Simulation summary

[optB88-vdW] NiIn4 (space group Im-3m) (remark: without LO-TO splitting): top optical phonon = 192 cm-1
[rVV10] CB4Cl6O (space group #160), under an applied pressure of 1 GPa: lowest optical phonon at the zone centre (negative if imaginary) = 36.10 cm⁻¹
[DFT-PBEsol] MnCo4Pt (space group #10): net moment = 1.7 μB/atom
[DFT-r2SCAN] KLiCd3O4 (space group #8): mean electron mass = 0.27 m_e
[SevenNet-0 (machine-learned potential)] In2Ga2AsSb3 (space group #166): bulk modulus = 50 GPa
[DFT-PBEsol] Hf2SnGeO8 (space group #65): energy of formation = -2.7 eV/atom
[r2SCAN+D3(BJ)] Be2AlGaSi2N6 (space group P1) (remark: doubtful: it includes the strain energy of another functional's geometry): energy of formation = -1.3 eV/atom
[WC] CoCuIn (space group #107): bulk modulus = 155 GPa
[MACE-MPA-0 (machine-learned potential)] FeAg2 (space group #62) (remark: without LO-TO splitting): top optical phonon = 210 cm-1
[DFT-HSE06] ZrTe (space group P-6m2): energy of formation = -1.1 eV/atom
[DFT-PBEsol] Eu2Co3RuSi4 (space group #21), +2% axial strain in the [010] direction: density of states within about 0.2 eV of the Fermi level = 1.166 states/eV per atom, spin polarisation near the Fermi level = 62.79 %, largest spin moment on one atom = 6.613 μB, energy relative to the unstrained cell = 2.566 meV/atom, uniaxial stress, positive in tension = 2.665 GPa
[DFT-HSE06] Ru3Ni (space group #44): bulk modulus = 324 GPa
[SOGGA] Ag2SnSSe2 (space group #36), applied [010]–[100] shear of +3.38%: energy relative to the unstrained cell = 1.073 meV/atom, shear stress = 0.401 GPa
[DFT-PBEsol] Ag2TcF6 (space group #164): energy of formation = -1.4 eV/atom
[CHGNet 0.3.0 (machine-learned potential)] CuMoFe2Pt4 (space group #123): volume = 14 Å³/atom
[MACE-MPA-0 (machine-learned potential)] Ga4N3P (space group #8): volume = 14 Å³/atom